Task: estimate the r2SCAN meta-GGA result for a Zn atom (bonded to 4 O; 3.99 Å from the defect) at an O vacancy (charge 0; the missing O was bonded to 1 In, 1 Ga and 2 Zn; nearest metals Ga at 1.5 Å, Zn at 1.7 Å, In at 2.3 Å, Zn at 2.6 Å and Zn at 3.3 Å) in InGaZnO4 in the amorphous phase (remark: such values missed their lab check; a learned potential made the glass).
Answer: ⁶⁷Zn quadrupole coupling constant (C_Q) 17.5 MHz and EFG asymmetry parameter η 0.77